Calculated properties

freestanding (001)-oriented monoclinic ZrO2 (P21/c) thin film with a thickness of 6 cation layers, 2 O replaced by NH on each surface per 27 Å² cell / r2SCAN+rVV10 (remark: not checked against measurements) / γ_surf (mean of both faces, relative to the crystal and free NH3 and H2O at 0 K): 3.08 J/m^2 / relative energy (references: monoclinic P21/c bulk, free NH3 and free H2O, 0 K): 859.9 meV per cation / surface functionalization energy per O replaced by NH (from the bare film, reactant NH3, byproduct H2O, negative if downhill): 1.050 eV
freestanding (100)-oriented monoclinic HfO2 (P21/c) thin film with a thickness of 6 cation layers, surface oxygen replaced by fluorine (2 F per O), 1 O exchanged per side per 27 Å² / PBEsol on r2SCAN+rVV10 geometries (remark: not checked against measurements) / γ_surf (mean of both faces, relative to the crystal and free HF and H2O at 0 K): 0.45 J/m^2 / relative energy (references: monoclinic P21/c bulk, free HF and free H2O, 0 K): 127.8 meV per cation / reaction energy ΔEr of the pristine film with HF, releasing H2O, per O replaced by 2 F (negative if favourable): -2.315 eV / absolute value of the vacuum-level discontinuity across the film: 0.00 eV